First-principles data

Ho₂Mn₉B₄C₂ in #191 was studied in DFT-PBE, where its lattice constant a equals 5.232 Å and its lattice constant c equals 8.450 Å.
Within revPBE, ordered Cd₀.₅Zn₀.₅O in #156 (using the MgZnO₂ cell parameters) (remark: without LO-TO splitting) is found to have a top optical phonon of 611 cm⁻¹.